Simulation summary

- BaSn(AsO4)2 (C2/m): r²SCAN average Bader charge of Ba 1.72 e, average Bader charge of Sn 2.69 e, average Bader charge of As 2.84 e, average Bader charge of O -1.26 e
- CaMgAg4 intermetallic (C2/m): r²SCAN N(E_F) 0.36 per eV per atom
- Eu2P3N7 (P-42_1m): HSE06 calculated minimum direct band gap 2.01 eV
- Sr2MgAg intermetallic (Amm2): r²SCAN mean atomic volume 36 Å³ per atom